Simulation summary

We ran LAK on r2SCAN geometries on a Ga atom (neighbours O at 1.82, 1.84 and 1.88 Å; H at 1.63 Å; nearest metal In at 2.89 Å; 1.63 Å from the defect) at interstitial H (charge -1; as H on metal; nearest metals Ga at 1.6 Å, In at 2.1 Å, Zn at 2.6 Å, Zn at 3.2 Å and Zn at 3.3 Å) in a-InGaZnO4 obtained at a quenching rate of 3 K ps⁻¹ (remark: such values missed their lab check; a learned potential made the glass; usually not the lowest form at this charge; includes a lasting rearrangement of the glass) and found that its quadrupole coupling C_Q of ⁷¹Ga is 12.4 MHz and its field-gradient asymmetry η is 0.81.